Task: estimate the r2SCAN+rVV10 result for a neutral Nb vacancy (V_Nb) in NbCoTe₂ in P3m1 (cell size N_atoms = 36) (remark: doubtful: the moment doesn't fit the electron count, so bands are partly filled on this k-mesh).
Answer: total spin moment per cell 2.251 Bohr magnetons and maximum local spin moment 1.167 Bohr magnetons